PBE gives the (100) surface of Ta4NbC5 (C2/m) (13.7 Å film) a calculated band gap of 0.00 eV. LDA predicts that SnSb2S2Te2 (#166) (remark: doubtful: it includes the strain energy of another functional's geometry) has a formation energy of -0.14 eV/atom. PBE+D3(BJ) gives the neutral point defect Vac_{S} (next to 2 Sn and 1 V) in SnNbVS6 (#8) (27-atom cell, from the pure elements) a formation energy of 1.19 eV. PBEsol gives Fe2CoNi (110) (#47) (4.1 Å film) a density of states within about 0.2 eV of the Fermi level of 1.046 states/eV per atom, a spin polarisation near the Fermi level of -63.88 % and a largest spin moment on one atom of 2.921 μB. r²SCAN+SOC predicts that cuprostibite (Cu2Sb) has a density of states within about 0.2 eV of the Fermi level of 0.293 states/eV per atom. optB88-vdW predicts that the (010) surface of NbMo (Cmmm) (13.8 Å film) has a density of states within about 0.2 eV of the Fermi level of 0.809 states/eV per atom. PBE gives the point defect N_{S} (site 2 of 3) in W4S3Se5 (#156) (1 in 9) (remark: doubtful: it includes the strain energy of another functional's geometry) a substitution energy of 1.44 eV. PBE predicts that Y3Al2 (100) (#136) (16.5 Å film) has a surface energy of 1.18 J/m2.